DFT (PBEsol) run on Cu2 Mn1 S4 Sb1 in Fmm2, orthorhombic, spins up-up-down (remark: doubtful) finished: energy relative to the parallel start = 45.83 meV per Mn atom
HISS run on MnCo2B4 in Immm, spins up-up-down-down (remark: doubtful: it includes the strain energy of another functional's geometry) finished: energy relative to the parallel start = -13.24 meV per Mn atom
LDA+U run on Ba2PbMnO6 in P-3m1, spins 120° spiral (remark: doubtful) finished: energy relative to the parallel start = -13.78 meV per Mn atom
DFT (r2SCAN) run on Ga2 Mn1 Rh3 in P-3m1, trigonal, spins up-down-up-down (remark: doubtful) finished: energy relative to the parallel start = 28.52 meV per Mn atom